DFT results

InGa2BAsP3 (Cm); MS1; energy of mixing from InGa2BAs4 and InGa2BP4 in the Cm structure 33.85 meV/atom